## wurtzite-structure Ga0.75Sc0.25N with 50% of its cation sites occupied by Al, cell and ions relaxed to zero stress, single Al24Sc12Ga12N48 SQS cell
HSE results
remark: not checked against measurements
longitudinal sound speed along c at open circuit: 8.53 km/s

## InP [F-43m, No. 216], substitutional Fe on the In site at the (111) intrinsic stacking fault, defect charge 0, its bulk site taken as zero
PBEsol on rescaled r²SCAN geometries (VASP) results
remark: not checked against measurements
site energy (0.4 Å from the fault's middle towards the cation face, in hexagonal stacking): 0.002 eV
site energy (3.0 Å from the fault's middle towards the anion face, in hexagonal stacking): -0.006 eV

## low-density a-InGaZnO4 (ρ = 5.24 g/cm³), O atom (bonded to 1 Ga and 3 Zn; 2.77 Å from the defect) at an O vacancy holding one H (charge +1; as H on metal; the missing O was bonded to 1 In, 1 Ga and 1 Zn; nearest metals Ga at 1.5 Å, Zn at 2.4 Å, In at 3.3 Å, Zn at 3.4 Å and Zn at 3.4 Å)
HSE06 on r²SCAN geometries results
remark: such values missed their lab check; a learned potential made the glass
quadrupole coupling C_Q of ¹⁷O: -1.57 MHz

## chlorinated α-Al2O3(0001), with 5.1 terminal Cl and 5.1 bridging OH per nm², etch step *AlCl + *OH + HCl(g) → *AlCl-Cl + H2O(g) (HCl turning OH into H2O), lateral cell area of 1.37 nm²
RPBE//r²SCAN+rVV10 results
remark: not checked against measurements
activation barrier (from the adsorbed state): 1.39 eV
transition-state energy (relative to the separated reactants): 1.77 eV

## elementary step O2* → 2O* on Rh(111) with an O precoverage of 11.9 × 10¹⁴ atoms/cm², simulation cell of 1.01 nm² in the surface plane
rev-vdW-DF2 results
remark: this method missed its lab check on clean surfaces' barriers
activation barrier from the adsorbed reactant: 0.38 eV
reverse activation barrier from the separately adsorbed products: 1.84 eV
energy of the transition state less that on the clean surface, both relative to the gas: 1.66 eV

## ZrHfO4 [Pc, No. 7], Hf vacancy, alloy with ordered site occupancies, energetically preferred defect structure taken separately for each charge
r²SCAN results
remark: not checked against measurements
lowest principal value of the elastic dipole (positive if it expands the crystal) (charge -2, Fermi level at the valence band top): -3.2 eV
middle principal value of the elastic dipole (positive if it expands the crystal) (charge -2, Fermi level at the valence band top): 8.5 eV
highest principal value of the elastic dipole (positive if it expands the crystal) (charge -2, Fermi level at the valence band top): 17.2 eV

## single-silanol-terminated (101) surface of α-cristobalite SiO2 with a hydroxyl density of 4.9 nm⁻², etch step (*O)3Hf(OH) + HF(g) + H2O(g) → (*O)3HfF + H2O(g) + H2O(g) (HF replacing OH, with H2O as the proton's relay; Hf in place of the reacting Si atom), periodic slab with a lateral area of 1.63 nm²
transition-state theory on HSE06-D3(BJ)//r²SCAN+rVV10 with a ωB97M-V cluster correction results
remark: r2SCAN+rVV10 missed its lab check on barriers; a barrierless path may exist; the products lie above the transition state; the saddle may be that of another motion
log10 of the rate constant of crossing the barrier in s⁻¹ (from an intermediate, 25 °C): 2.1
log10 of the rate constant of crossing the barrier in s⁻¹ (from an intermediate, 250 °C): 7.1
log10 of the rate constant of crossing the barrier in s⁻¹ (from an intermediate, 600 °C): 9.8

## F atom transfer from adsorbed MoF5 to the Si-terminated Mo5Si3(110) surface, leaving MoF4*
rev-vdW-DF2 results
remark: this method missed its lab check; it probably has a faster way to split
activation barrier from the adsorbed reactant: 0.04 eV
energy of the transition state relative to the gas-phase reactant: -2.56 eV

## Cu2O(100) with 5.6 bridging OH per 100 Å² (model for the native oxide on copper), reaction O-H* + TiCl4 → O-TiCl3* + HCl, 1.43 nm² supercell, gas pressure 10 Pa
transition-state theory on rev-vdW-DF2//r²SCAN+rVV10 results
remark: not checked against measurements; other bonds change too; with estimated vibrations
Arrhenius activation energy of desorption of the gaseous product (250 °C): 0.46 eV
log10 of the rate constant of desorption of the gaseous product in s⁻¹ (250 °C): 11.1

## vacant O site at the 180° domain wall lying in the (100) plane of the polar o-phase (Pca2₁) of ZrO2, with the tetragonal pattern reversed and the polar layers in register, charge +2, defect at (0.25, 0.25, 0.25) of the non-polar parent's cell, 4-fold O site, one defect per 51 Å² of wall
LDA on r²SCAN+rVV10 geometries results
remark: not checked against measurements; the wall slides freely from some places; uncorrected for its images' field, which can attract the wall
binding energy to the wall (positive if they attract): 0.264 eV

## the gas-phase reaction TaCl5 → TaCl4 + Cl
a collision-limit estimate on CCSD(T)//PBE0-D3(BJ) results
remark: not checked against measurements
log10 of an upper bound on the high-pressure rate constant in s⁻¹ (200 °C): -20.7
log10 of an upper bound on the high-pressure rate constant in s⁻¹ (300 °C): -14.1
log10 of an upper bound on the high-pressure rate constant in s⁻¹ (400 °C): -9.4

## GaN, substitutional Co impurity at the Ga site, spin magnetic moments of 4 and 3 μB in charge states 0 and -1, respectively
HISS + one-dimensional multiphonon theory with HSE06 coupling results
remark: from an extrapolated curve; other routes probably dominate; such values missed their lab check badly, and real capture can be far faster
direct multiphonon capture cross-section at 300 K (hole capture at charge -1): 1.1e-18 cm²

## bare Pt(111), reaction MoO2Cl2 → MoO2Cl* + Cl* at a full inhibitor layer of bis(dimethylamino)dimethylsilane (bound by SiMe2(NMe2)2 → SiC6H17N2* + ½ H2; 1.2 per nm²), less one molecule per cell,, 1.67 nm² cell
rev-vdW-DF2//r²SCAN+rVV10 results
remark: not checked against measurements
transition-state energy (relative to the separated reactants): -1.37 eV
shift of the transition-state energy by the inhibitor (inhibited less uninhibited surface, each at its best site): -0.28 eV
reaction energy (from the separated reactants to the adsorbed products): -1.64 eV

## reaction TiCpNCl2* → TiCpCl2* + N* on N/Ti-terminated TiN(100)
rev-vdW-DF2 results
remark: this method puts whole depositions too far uphill
reaction energy (each species adsorbed separately): 1.45 eV

## bare Mo(110), inhibitor layer of acetic acid (bound by AcOH → C2H3O* + O* + ½ H2), 1.54 nm² cell
RPBE//r²SCAN+rVV10 results
remark: r2SCAN+rVV10 missed its lab check on layers' densities and losses; the first product reacted further
reaction energy per added molecule (from 3.9 to 4.6 per nm²): -0.16 eV

## tin-doped HfO2 in the polar Pca2_1 phase, Sn on 3.12% of cation sites, 0 GPa, one Hf31SnO64 quasirandom supercell, spatially uniform +P to −P switching, cross-plane oxygen motion through Pbcm
r²SCAN+rVV10 results
volume per cation site (at the transition state): 32.27 Å³
calculated band gap (at the transition state): 4.55 eV